First-principles data

detailed balance with unit sticking on rev-vdW-DF2 predicts that C2H4 adsorbed on Mo(321) (remark: this method missed its lab check on binding energies) has a log10 of the desorption rate constant in s⁻¹ (200 °C) of -2.4, a log10 of the desorption rate constant in s⁻¹ (300 °C) of 1.0 and a log10 of the desorption rate constant in s⁻¹ (400 °C) of 3.4.
HSE06 on r2SCAN+rVV10 geometries predicts that antipolar Pbca-ZrO₂ with 6.25% of the host cations replaced by gadolinium and 1.56% of the oxygen sites left vacant to compensate (stress-free, Zr₃₀Gd₂O₆₃ SQS supercell, one configuration) (remark: not checked against measurements; 4f levels left out) has a highest filled level relative to the polar Pca21 phase's (aligned at the anions) of -0.11 eV and a lowest empty level relative to the polar Pca21 phase's (aligned at the anions) of -0.23 eV.
PBEsol gives wurtzite AlN with Sc on 33.3% of the cation sites ((0001) film at -2% biaxial strain, one quasi-random Al32Sc16N48 cell) (remark: the same calculation in r2SCAN+rVV10 missed its lab check) an electromechanical coupling kt² of 12.0 %.
PBEsol + Boltzmann transport predicts that face-centered cubic Au has a phonon-limited resistivity at 295 K of 2.35 μΩ cm, a phonon-limited resistivity at 373 K of 2.99 μΩ cm and a phonon-limited resistivity at 673 K of 5.43 μΩ cm.
r2SCAN predicts that an In atom (bonded to 4 O and 1 H; to 4 O without the defect; 1.96 Å from the defect) at interstitial H (charge -1; as H on metal; nearest metals Zn at 1.7 Å, In at 2.0 Å, Zn at 3.0 Å, In at 3.0 Å and Zn at 3.5 Å) in amorphous In-Ga-Zn oxide (In:Ga:Zn = 2:1:3) (remark: such values missed their lab check, which had only other elements; a learned potential made the glass; usually not the lowest form at this charge) has a quadrupole coupling C_Q of ¹¹⁵In of -169 MHz and a field-gradient asymmetry η of 0.49.
r2SCAN+rVV10 gives the ligand transfer O* + TiF4 → O-TiF3* + F*, which hands F to a top Hf atom (originally bonded to 5 O) on clean surface of amorphous HfO₂ (A = 1.19 nm² per surface cell) (remark: not checked against measurements; one patch of a glass that a learned potential made) a reaction energy (from the separated reactants to the product) of -2.43 eV and a reaction energy (from the separated reactants to the product, at the best site found) of -3.62 eV.
a collision-limit estimate on CCSD(T)//PBE0-D3(BJ) gives the gas-phase reaction B(vinyl)3 → B(vinyl)2 + vinyl (remark: not checked against measurements) a log10 of an upper bound on the high-pressure rate constant in s⁻¹ (200 °C) of -30.5, a log10 of an upper bound on the high-pressure rate constant in s⁻¹ (300 °C) of -21.6 and a log10 of an upper bound on the high-pressure rate constant in s⁻¹ (400 °C) of -15.3.
rev-vdW-DF2 predicts that the reaction Ta(NH2)Cp(CO)* → TaCp(NH)(CO)* + H* on N-terminated ε-TaN(10-11) (remark: this method missed its lab check) has an activation barrier from the adsorbed reactant of 1.06 eV.
CCSD(T)//ωB97X-D3(BJ) predicts that the gas-phase ion-pair formation e⁻ + SiCl2(NEtMe) → SiCl2⁻ + NEtMe⁺ (rearranged) + e⁻ (remark: not checked against measurements) has a thermochemical threshold energy at 0 K of 6.33 eV.
PBE0-D3(BJ)//ωB97X-D3(BJ) gives the gas-phase electron-impact dissociative ionization e + RuI₃ → RuI₂⁺ + I + 2e (remark: not checked against measurements; includes a large, rough spin-orbit shift; a ground state's spin is unsure) a thermochemical threshold energy at 0 K of 10.42 eV.
PBE0-D3(BJ) predicts that the gas-phase reaction BiH2(NMe2) → BiH3 + MeN=CH2 has a magnitude of the transition state's imaginary frequency of 843 cm-1, a C-H distance in the transition state (breaking bond) of 2.016 Å, a Bi-N distance in the transition state (breaking bond) of 2.278 Å and a Bi-H distance in the transition state (forming bond) of 2.168 Å.
r2SCAN gives a Zn atom (bonded to 5 O; 3.78 Å from the defect) at interstitial H (charge +1; as a hydroxyl; nearest metals Ga at 2.3 Å, Zn at 2.5 Å, In at 2.6 Å, In at 2.9 Å and Ga at 2.9 Å) in a-In–Ga–Zn–O with cation ratio In:Ga:Zn = 1:3:6 (remark: not checked against measurements; a learned potential made the glass; without the cell's charged background, about 0.2 eV higher per unit of positive charge; with the core hole its sign may differ) an initial-state Zn 1s binding-energy shift (relative to its element's mean in the defect-free film) of -0.51 eV and an initial-state Zn 1s binding-energy shift (relative to the same atom without the defect) of -0.10 eV.
HISS gives a Si vacancy near the HfO₂/Si(001) interface (3.1 Å into the Si from interface 1, the upper (001) face of Si against HfO2, at a site bonded to 4 Si, Fermi level at the VBM of Si, against Si) (remark: one site in one model; includes a wider rearrangement of the stack; the carrier is trapped on other atoms nearby; not checked against measurements) a formation energy (charge +1) of 2.67 eV.
HSE06 on r2SCAN geometries gives an H atom (neighbours Zn at 1.74 Å (which has 4 O); nearest O at 2.26 and 2.46 Å) at interstitial H (charge 0; as H on metal; nearest metals Zn at 1.7 Å, In at 2.5 Å, Zn at 3.1 Å, In at 3.1 Å and In at 3.3 Å) in a-In–Ga–Zn–O with cation ratio In:Ga:Zn = 5:1:6 (remark: a learned potential made the glass; the structure isn't a minimum in HSE06; this form is never the stable one in HSE06) a net s spin on the atom (in its PAW sphere) of 0.231 electrons.
ωB97M-V/SMD//B3LYP-D4 with no outer waters gives aqueous [Ru(C2H7O7P2)(H2O)5]²⁺ (octahedral, doublet, ligand bound by 1 phosphoryl O, protonated at alcohol O and phosphoryl O ×3; ligand, in any protonation state: 1-hydroxyethane-1,1-diphosphonate) an intrinsic atomic orbital charge on Ru of 1.42 e, an intrinsic atomic orbital charge on the 1-hydroxyethane-1,1-diphosphonate ligand of -0.37 e, a mean intrinsic atomic orbital charge per water ligand of 0.19 e, an intrinsic atomic orbital charge on the most positive H of 0.453 e and a spin population on Ru of 0.92.
LDA gives rutile TiO₂ codoped with 2 Ga_Ti and 2 Ta_Ti per 8 f.u. (lowest-energy config. found, stress = 0, s.g. Imm2, ideal-rutile axes a ≤ b) (remark: the same calculation in r2SCAN+rVV10 missed its lab check; functionals disagree on whether it's polar; the cell is polar, so this may be a frozen ferroelectric's response; undoped rutile TiO2 comes out much too soft) a soft-mode frequency along a of 55 cm-1, a soft-mode frequency along b of 55 cm-1, a soft-mode frequency along c of 117 cm-1, a soft-mode share of the ionic permittivity along a of 0.52, a soft-mode share of the ionic permittivity along b of 0.52 and a soft-mode share of the ionic permittivity along c of 0.26.